RPBE+D3 gives monoclinic Na2BiSbO4 (#5) (67% unlike-species pairs, C2 ordering) (remark: doubtful: it includes the strain energy of another functional's geometry) a configurational energy relative to the ordered C2 structure containing 100% unlike pairs of 3.819 meV atom⁻¹.